- Ir3Co4 (space group Immm), at 9 GPa: BEEF-vdW density of states within about 0.2 eV of the Fermi energy 1.325 states/eV per atom, spin polarisation of the electronic states near the Fermi level -11.33 %, largest local magnetic moment (spin contribution) 1.343 μB